Formula, System, Functional, "Shortest hydrogen–ruthenium distance, from the molecule to the surface [Å]", Maximum H–H bond extension Δr/r_0 in the molecule on adsorption [%], net Bader charge on the adsorbed molecule [e]
clean Ru(0001), "H2 adsorbed on a full inhibitor layer of HCOOH (bound by HCOOH → CHO2* + ½ H2; 7.6 per nm²), cell footprint 1.57 nm²", r2SCAN+rVV10, 1.79, 11, 0.04